First-principles data

A Ga atom (neighbours O at 1.86, 1.89 and 1.93 Å; H at 1.53 Å; nearest metal Ga at 3.12 Å; 1.53 Å from the defect) at interstitial H (charge -1; as H on metal; nearest metals Ga at 1.5 Å, Ga at 2.7 Å, Ga at 2.8 Å, Ga at 2.9 Å and Ga at 3.1 Å) in indium gallium oxide (amorphous, 1 In per 5 Ga) was studied in r2SCAN ΔSCF (remark: not checked against measurements; a learned potential made the glass; usually not the lowest form at this charge; without the cell's charged background, about 0.2 eV higher per unit of positive charge), where its core-level Ga 2p binding-energy shift (relative to its element's mean in the defect-free film) equals -0.18 eV.
Within r2SCAN molecular dynamics, one impact of a neutral 25 eV Ar atom on hydroxylated monoclinic HfO2(-111), with 2.3 terminal OH and 2.3 bridging OH per nm², after 4.6 exchanges per nm² of OH for Cl (incident along the normal, on a line that passes 0.71 Å from Cl 1.5 Å above the top and 0.86 Å from Hf 0.8 Å below the top, slab at 0 K, depths below the host's highest atom, negative above it) (remark: one trajectory, not a mean) is found to have a gain in potential energy (at 38.7 fs) of 11.27 eV, a gain in potential energy (at 50.7 fs) of 8.79 eV, a gain in potential energy (at 78.4 fs) of 9.13 eV, a gain in potential energy (at 107.6 fs) of 12.11 eV, a gain in potential energy (at 151.7 fs) of 11.19 eV and a gain in potential energy (at 179.3 fs) of 10.15 eV.
Al(CH3)Cl2 adsorbed on the Al/Ru-terminated RuAl(110) surface was studied in rev-vdW-DF2 (remark: this method missed its lab check), where its adsorption energy (negative if bound) equals -2.13 eV and its formation energy (against Al(s), CH4(g), HCl(g) and H2(g)) equals -3.67 eV.
Within r2SCAN meta-GGA, Cl substituting for Si at the coincidence interface of C54 TiSi2(001) with bcc Ta(110) (one solute atom per 1.18 nm², matched at 6:15 surface cells, rotated by 10.7°, Ta strained by 1.6% and 0.2%, with a the shortest axis and c the longest) (remark: this method missed its lab check; an idealized interface, with no sites tried inside the Ta; the conductor would break within itself first) is found to have a Rice-Wang change in the work of separation per solute atom (negative if embrittling) (solute on the Ta fracture surface) of -3.34 eV and a change in the work of separation per area (solute on the Ta fracture surface) of -0.45 J/m².